Calculated properties

r2SCAN+rVV10 predicts that Be2(AsO4)(OH)·2H2O (P21/c) has a formation energy from the elements of -1.68 eV atom⁻¹.
r2SCAN+rVV10 predicts that cubic cerium arsenide (Ce4As3) (I-43d, no. 220) has a mean energy of the filled arsenic 4p states measured from the Fermi level of -2.87 eV.
r2SCAN predicts that monoclinic lead copper neptunium oxide (Pb2CuNpO8) (C2/m, no. 12) has an E_above_hull of 63 meV atom⁻¹, a cohesive energy of the solid of 4.62 eV atom⁻¹, a volumetric mass density of 8.55 g/cm3 and a ΔH_f (incl. SOC) of -1.542 eV atom⁻¹.
r2SCAN+rVV10 predicts that monoclinic potassium promethium dysprosium telluride (K3Pm2DyTe6) (C2/m, no. 12) has an effective mass of holes in the b direction of 0.38 m₀, an effective hole mass parallel to a of 0.39 m₀ and an out-of-plane hole effective mass (⊥ ab) of 2.1 m₀.